Simulation summary

The reaction As-As + HF → As-F + H-As of one molecule with one As-As bond in amorphous As2Se3 (at one 2.52 Å bond picked as typical, with the attacked As bonded to 2 Se and 1 As, and the leaving As to 2 Se and 1 As at angles of 93° and 106° to the bond, in the product) was studied in r2SCAN+rVV10 (remark: a learned potential made the glass), where its distance from the attacked As to the leaving As equals 3.62 Å, its distance from the attacked As to the molecule's F equals 1.82 Å, its distance from the molecule's F to the transferred H equals 2.87 Å and its distance from the leaving As to the transferred H equals 1.54 Å.